DFT results

YbBe$_{2}$As$_{2}$ (space group P$\bar{3}$m1) / r2SCAN / bulk modulus: 79 GPa
SrRh3Si2 (space group Imma) / r2SCAN / calculated band gap: 0.00 eV
AlBN2 (space group Pna21) / HSE06 / energy of formation: -1.20 eV per atom
Tl$_{2}$AgNiF$_{5}$ (space group P4/mmm) / r2SCAN+U / largest atomic moment: 1.72 μB / magnetisation: 0.00 T / lead of parallel spins over the best other order: -32 meV per magnetic atom